First-principles data

At the a collision-limit estimate on ωB97M(2)//PBE0-D3(BJ) level, the gas-phase reaction SiCl2(PH3) → SiCl2 + PH3 (remark: not checked against measurements; at the collision or kT/h limit) shows a common logarithm of an upper bound on the high-pressure-limit rate constant in s⁻¹ at 200 °C of 13.0, a common logarithm of an upper bound on the high-pressure-limit rate constant in s⁻¹ at 300 °C of 13.1 and a common logarithm of an upper bound on the high-pressure-limit rate constant in s⁻¹ at 400 °C of 13.1. At the r2SCAN level, an O atom (bonded to 2 In and 1 Ga; 2.67 Å from the defect) at an O vacancy holding one H (charge -1; as H on metal; the missing O was bonded to 3 In and 1 Ga; nearest metals Ga at 1.3 Å, In at 1.7 Å, In at 2.6 Å, In at 2.6 Å and In at 3.7 Å) in amorphous ternary oxide containing indium and gallium in a mole ratio of 3 to 1 (remark: not checked against measurements; a learned potential made the glass; metals trap two of the electrons, and in HSE06 such forms are almost never as stable as charge +1; without the cell's charged background, about 0.2 eV higher per unit of positive charge; with the core hole its sign may differ) shows an initial-state chemical shift of the O 1s binding energy from its mean in the defect-free film of 0.10 eV and an initial-state O 1s core-level binding energy shift relative to the same atom in the defect-free structure of 0.11 eV. At the HSE06 level, H_i in an m-HfO2(010) stack with W(110) electrodes on both sides (in m-HfO2, 10.2 Å from the electrode surface plane at interface 2, areal density 9.4×10¹³ cm⁻²) (remark: one site in one model) shows a charge state of the defect when the electrode sets the Fermi level of 1 e, a Bader electrons gained by the electrode from the defect of 0.26, a shortest bond distance from the H atom, to a neighboring O of 0.970 angstrom and a net Bader charge of the H atom of 0.59 e. At the r²SCAN on r²SCAN+rVV10 geometries level, an O atom (in CO2; bonded to C, and to Si of the surface) of reacted CO2 (turned into C2H3O2 (with CH3 from the slab, on Si)) on CH3-terminated α-cristobalite SiO2(101) (4.9 Si-CH3/nm²) (θ = 0.61 nm⁻²) (remark: other products may be lower) shows a net Bader charge of the oxygen atom in the ground state of -1.39 e, a Bader charge on O in the core-hole state, including the charge of the hole of -0.80 e and a gain in QTAIM electron population of the adsorbate due to the core hole (exaggerates the charge transfer) of 0.38. At the r²SCAN on PBEsol geometries level, randomly placed Al atoms on Sc sites in scandium trialuminide (Pm-3m) (12.0 defects per 100 lattice sites, i.e. 48% of the Sc sublattice) shows a Fermi-level DOS per atom of 0.40 states/(eV atom). At the LAK on r²SCAN geometries level, a Zn atom (bonded to 4 O at 1.89 to 2.10 Å) in low-density a-InGaZnO4 model with ρ = 5.24 g·cm⁻³ (quenched structure 7, no defects) (remark: such values missed their lab check; a learned potential made the glass) shows an electric quadrupole interaction constant C_Q(⁶⁷Zn) of 26.2 MHz. According to r²SCAN+rVV10, one Fe atom on free-standing monolayer 1T-HfSe2 with two Se vacancies, one in each face and as close as they can be (where it lands) (remark: the spin state depends on the k-mesh) has a Fe magnetic moment (Hirshfeld) of 2.49 μB and a net spin magnetization of 0 μB. At the PBEsol on r²SCAN+rVV10 geometries level, the 180° domain boundary on (10-10) in wurtzite Al0.926Sc0.037B0.037N (inversion domain boundary of zigzag IDB* type, one randomly generated alloy arrangement with 216 sites) (remark: not checked against measurements) shows a wall energy of 236 mJ/m² and an average domain wall migration barrier per unit area for a one-step advance of a flat wall of 478 mJ/m².